When L11 CuPt (-1% biaxial strain parallel to (0001)) is calculated with PBEsol, the volume per atom is 13 Å³ per atom.

When Ge2Sb2Se5 (Cm, monoclinic) is calculated with r2SCAN, the volume per atom is 27 Å³ per atom.

We ran PBE on WMoO6 (Amm2, orthorhombic) (-1.6% biaxial strain parallel to (001)) and found that its volume per atom is 14 Å³ per atom.

We ran LDA+U on ZnMg3O4 (Pm-3m, cubic) (+2.4% [111] uniaxial strain) and found that its volume per atom is 9 Å³ per atom.